Q: What does r²SCAN+rVV10 give for the reaction In(CH3)3(g) → In(CH3)2* + CH3* (dissociative adsorption; In(CH3)2 goes to the N atom and CH3 to the In atom) at two top atoms that face each other across a trough (bare In and bare N) on unpassivated clean InN(10-10) surface (1.61 nm² slab cell)?
A: The length of the new In-N bond in the product is 2.18 Å and the length of the new C-In bond in the product is 2.20 Å.